Computed values

Formula & System & Theory & Remark & Height above the adsorbate-free surface's top heavy atom [Å] \\
\hline
bare GaN(101̄0) surface & F atom (bonded to Si, and to Ga of the surface; F-Si 1.76 Å, F-surface Ga 2.04 Å) of intact adsorbed SiF4, θ = 1.01 nm⁻² & r2SCAN+rVV10 & partly dissociated, with a bond stretched by over 18% & 1.5 \\
(0001)-oriented α-Al₂O₃ with its surface hydroxylated to 15.3 bridging OH per nm² & C atom (in CH3Al; bonded to 3 H and Al) of the adsorbed product of the step O-H* + O-AlMe2* → (O)2AlMe* + CH4 (earlier: AlMe3 monomer binds at O-H and loses Me as CH4), θ = 0.73 nm⁻² & r2SCAN+rVV10 & the product may have lower forms & 2.6 \\
clean Cu(100) & C atom (bonded to O and 2 C, and to Cu of the surface; C-O 1.32 Å, C-C 1.39 to 1.52 Å, C-surface Cu 2.28 Å) of intact adsorbed hexafluoroacetylacetone (enol), θ = 0.99 nm⁻² & r2SCAN+rVV10 & - & 2.2 \\